The reaction RuCpEt(CO)2 → RuC9H10O2* (in which the surface's Si-N bond parts; RuCpEt(CO)2 = dicarbonyl(cyclopentadienyl)(ethyl)ruthenium) on a-Si3N4 with an areal density of 4.3 per nm² for NH2 and 4.3 per nm² for NH (lateral cell area: 1.16 nm²) was studied in optB88-vdW//r2SCAN+rVV10 (remark: r2SCAN+rVV10 missed its lab check on barriers; its edge-sharing tetrahedra may be unusually reactive; one patch of a glass that a learned potential made; the slab has a lower form), where its activation barrier (from the adsorbed state) equals 1.16 eV and its transition-state energy (relative to the separated reactants) equals 0.23 eV.
Within RPBE//r2SCAN+rVV10, the etch step (*O)2SiF2 + HCOOH(g) → (*O)SiF2(OCHO) + *OH (HCOOH breaking the Si-O back bond; once the site has reacted with 1 HF) on (101) surface of α-cristobalite SiO2 with a single-silanol density of 4.9 nm⁻² (periodic slab with a lateral area of 1.63 nm²) (remark: r2SCAN+rVV10 missed its lab check on barriers; a higher saddle may lie on the way) is found to have an activation barrier (from the adsorbed state) of 1.11 eV, a transition-state energy (relative to the separated reactants) of 0.88 eV, a reverse barrier of 0.10 eV and an overall barrier (largest rise from any state to a later one) of 1.22 eV.
Within r2SCAN+rVV10, the reaction Si(nPr)(OMe)3 → Si(nPr)(OMe)2* + OMe* (opening one of the surface's Si-Si bonds; Si(nPr)(OMe)3 = trimethoxy(propyl)silane) on Si(100)-(2×1), with one H on each dimer atom (1.18 nm² cell) (remark: this method missed its lab check on barriers) is found to have an activation barrier (from the adsorbed state) of 1.66 eV and a transition-state energy (relative to the separated reactants) of 1.18 eV.
Within r2SCAN+rVV10, the reaction BCl3(g) → BCl2* + Cl* (dissociative adsorption) at neighbouring atoms of two dimers in one row (bare Ge and bare Ge) on Si(001)-(2×1):H surface, apart from the reacting sites (2.36 nm² slab cell) (remark: this method missed its lab check on barriers; no saddle was found) is found to have an activation barrier (from the start of the path) of 0.00 eV.
Within r2SCAN+rVV10, the reaction Bi (adatom) + As (top layer) → Bi (top layer) + As (adatom) (an adatom's exchange into the top layer) on clean Si(001)-2×1, with its top layer of As (2.36 nm² cell) (remark: not checked against measurements) is found to have an activation barrier of 1.72 eV and a reverse barrier of 0.96 eV.
Within r2SCAN+rVV10, the reaction Al(CH3)3(g) → Al(CH3)2* + CH3* (dissociative adsorption; Al(CH3)2 goes to the As atom and CH3 to the Ga atom) at the two atoms of one dimer (bare Ga and bare As) on clean GaAs(001) with α-type c(4×4) reconstruction (the block's central dimer, A_cell = 1.28 nm²) (remark: this method missed its lab check on barriers) is found to have an activation barrier (from the adsorbed state) of 0.05 eV, a transition-state energy (relative to the separated reactants) of -0.92 eV, a reverse barrier of 0.34 eV and an overall barrier (largest rise from any state to a later one) of 0.05 eV.
The reaction Si-H + H2O → Si-OH + H2 of one molecule with one Si-H bond in a-Si:H with C_H = 10 at.% (simulation cell: H12Si108) (at one 1.5 Å bond picked for a low transition state, with the attacked Si bonded to H at 1.50, Si at 2.30, Si at 2.32 and Si at 2.32 Å, and the leaving H to 1 Si) was studied in r2SCAN+rVV10 (remark: barely checked against measurements; a learned potential made the glass; probably about 0.2 eV too low, to judge by coupled cluster on molecules), where its activation barrier (from the molecule's lowest state beside the bond) equals 1.61 eV.
Within r2SCAN+rVV10, the etch step *NiBr + *Br → NiBr2(g) (the Ni is an adatom, and takes Br from the terrace) on NiAl(110) with 1.1 Br per nm² on its terrace (0.92 nm² cell) (remark: not checked against measurements) is found to have an activation barrier of 0.23 eV and a reverse barrier (from the adsorbed products) of 0.12 eV.
Within RPBE//r2SCAN+rVV10, the ligand transfer F* + SiHCl(CH3)2 → Cl* + SiHF(CH3)2, which hands Cl to a top Zr atom (originally bonded to 6 F) on (100) crystal plane of beta-phase ZrF4, as a surface (lateral cell area of 1.54 nm²) (remark: r2SCAN+rVV10 missed its lab check on barriers) is found to have an activation barrier (from the adsorbed state) of 0.79 eV, a transition-state energy (relative to the separated reactants) of 1.10 eV, a reverse barrier (from the adsorbed products) of 0.71 eV and an overall barrier (largest rise from any state to a later one, desorption included) of 1.10 eV.
Within ωB97M-V//r2SCAN+rVV10, the reaction C2H2(g) → C2H2* (addition to dangling bonds; one C atom bonds to each site) at an atom of a step's edge and a top atom bonded to it (bare C and bare Si) on otherwise H-terminated 4H-SiC(0001) with bilayer steps (2.62 nm² slab cell) (remark: r2SCAN+rVV10 missed its lab check on barriers) is found to have an activation barrier (from the adsorbed state) of 0.18 eV, a transition-state energy (relative to the separated reactants) of -0.50 eV and a reverse barrier of 2.47 eV.
Within r2SCAN+rVV10, the reaction O-H* + HfCl4 → O-HfCl3* + HCl (first ligand exchange) on hydroxylated anatase TiO2(001), OH_t density = 4.7 nm⁻² (t = terminal) (1.28 nm² slab cell) (remark: this method missed its lab check on barriers; a lower path may exist) is found to have an activation barrier (from the adsorbed state) of 0.82 eV, a transition-state energy (relative to the separated reactants) of -0.71 eV, a reverse barrier (from the adsorbed products) of 0.38 eV and an overall barrier (largest rise from any state to a later one, desorption included) of 0.82 eV.
The reaction benzaldehyde → benzaldehyde* (bound by its C and its O) on amorphous Al2O3 surface with an OH density of 7.2 nm⁻² (lateral cell area: 1.11 nm²) was studied in HSE06-D3(BJ)//r2SCAN+rVV10 (remark: r2SCAN+rVV10 missed its lab check on barriers; one patch of a glass that a learned potential made; the slab has a lower form), where its activation barrier (from the adsorbed state) equals 0.93 eV and its transition-state energy (relative to the separated reactants) equals -0.28 eV.